Sr4Te3(11-20) slab (No. 166), 11.5 Å film by r²SCAN → γ_surf 0.6 J m⁻²
PtAu (P63/mmc), (10-10) surface, 14.5 Å film by GGA-PBEsol → γ_surf 1.3 J m⁻²
CaPdPtGe2(100) slab (No. 129), 4.3 Å film by HSE (remark: doubtful: it includes the strain energy of another functional's geometry) → γ_surf 1.0 J m⁻²
Cs2AgVS4(010) slab (No. 70), 10.5 Å film by r²SCAN → γ_surf 0.3 J m⁻²
NbVB(100) slab (No. 139), 6.6 Å film by r²SCAN → γ_surf 3.4 J m⁻²
Ti3MoIr (Cmcm), (001) surface, 8.8 Å film by HSE (remark: doubtful: it includes the strain energy of another functional's geometry) → γ_surf 2.4 J m⁻²
NbZnGa(100) slab (No. 129), 9.2 Å film by r²SCAN → γ_surf 2.1 J m⁻²
LaPd2Ga(10-10) slab (No. 166), 7.6 Å film by HISS (remark: doubtful: it includes the strain energy of another functional's geometry) → γ_surf 1.3 J m⁻²
La3IrPt2(100) slab (No. 12), 20.6 Å film by GAM (remark: doubtful: it includes the strain energy of another functional's geometry) → γ_surf 0.7 J m⁻²
NiBi3(010) slab (No. 62), 6.1 Å film by HSE (remark: doubtful: it includes the strain energy of another functional's geometry) → γ_surf 0.5 J m⁻²
CaZnGe(10-10) slab (No. 189), 17.9 Å film by BEEF-vdW (remark: doubtful: it includes the strain energy of another functional's geometry) → γ_surf 0.9 J m⁻²
CaIn2SnBi2(110) slab (No. 26), 4.2 Å film by GGA-PBEsol → γ_surf 0.5 J m⁻²
Pd2AuTe6 (P-31m), (11-20) surface, 14.2 Å film by GGA-PBEsol → γ_surf 0.5 J m⁻²
Cu2ZnSiSSe3(010) slab (No. 8), 15.4 Å film by HSE → γ_surf 0.5 J m⁻²
ZrSnS4(110) slab (No. 74), 10.3 Å film by optB88-vdW → γ_surf 0.5 J m⁻²
SrMnNiAs2(100) slab (No. 119), 4.0 Å film by r²SCAN (remark: doubtful: it includes the strain energy of another functional's geometry) → γ_surf 0.8 J m⁻²
Co3PdNi2(110) slab (No. 123), 7.1 Å film by r²SCAN → γ_surf 2.1 J m⁻²
Ra2CaSeO6 (Fm-3m), (110) surface, 5.9 Å film by PET-MAD-S 1.6 (machine-learned potential) → γ_surf 1.4 J m⁻²
α-CaF2(311) slab, 9.8 Å film by r2SCAN+D4 → γ_surf 1.1 J m⁻² [measured: CaF2 (fluorite, Fm-3m): surface energy = 0.45 J/m² (controlled cleavage)]
Y5PtSe4(100) slab (No. 139), 6.0 Å film by GGA-PBEsol → γ_surf 1.1 J m⁻²
HoCuPb(11-20) slab (No. 186), 4.6 Å film by GGA-PBEsol → γ_surf 1.1 J m⁻²
ZrMnGe2(100) slab (No. 129), 11.2 Å film by r2SCAN+rVV10 (remark: doubtful: it includes the strain energy of another functional's geometry) → γ_surf 1.9 J m⁻²
Y2Pt6P(0001) slab (No. 166), 17.0 Å film by GGA-PBEsol → γ_surf 1.2 J m⁻²
Zr2WVC4(11-20) slab (No. 160), 4.7 Å film by PET-OMAD-S (machine-learned potential) → γ_surf 3.3 J m⁻²
Ir8Pd(001) slab (No. 139), 3.8 Å film by r²SCAN → γ_surf 2.9 J m⁻²
La2Pd2Sn(100) slab (No. 127), 3.9 Å film by SevenNet-l3i5 (machine-learned potential) → γ_surf 0.8 J m⁻²
BaLaNO(010) slab (No. 29), 8.6 Å film by SevenNet-0 (machine-learned potential) → γ_surf 0.3 J m⁻²
Sc2PdGa3(10-10) slab (No. 194), 4.6 Å film by GGA-PBEsol → γ_surf 1.4 J m⁻²
La2H5(110) slab (No. 141), 5.8 Å film by r²SCAN (remark: doubtful: it includes the strain energy of another functional's geometry) → γ_surf 0.9 J m⁻²
Y2AuZn(110) slab (No. 225), 5.0 Å film by r²SCAN → γ_surf 1.1 J m⁻²
CdZn2Se2Te(11-20) slab (No. 156), 4.2 Å film by HISS+SOC (remark: doubtful: it includes the strain energy of another functional's geometry) → γ_surf 0.3 J m⁻²
ThCd2(11-20) slab (No. 191), 10.0 Å film by BEEF-vdW (remark: doubtful: it includes the strain energy of another functional's geometry) → γ_surf 0.9 J m⁻²